Simulation summary

Within HSE06-D3(BJ)//r2SCAN+rVV10, the reaction C2H4(g) → C2H4* (addition to dangling bonds; one C atom bonds to each site) at the two atoms of one dimer (bare Si and bare Si) on otherwise saturated Cl/Si(001)-(2×1) surface (periodic cell with a 2.36 nm² cross section) (remark: not checked against measurements) is found to have an initial-state adsorption energy ΔE$_{ads}$ (negative if energetically favourable) of -1.02 eV and a reaction energy ΔE$_r$ with respect to the isolated reactants of -2.69 eV.